DFT results

| compound | space group | case | method | remark | E_f [eV] |
|---|---|---|---|---|---|
| Cd₂HgZn₅S₈ | P1, #1 | neutral Zn vacancy (site 1 of 5), relative to the pure elements, supercell of 32 atoms | HSE06 | doubtful: it includes the strain energy of another functional's geometry | 5.34 |
| InAl₅P₂As₄ | P3m1, #156 | neutral P vacancy (site 2 of 2), relative to the pure elements, supercell of 48 atoms | vdW-DF2 | doubtful: it includes the strain energy of another functional's geometry | 3.69 |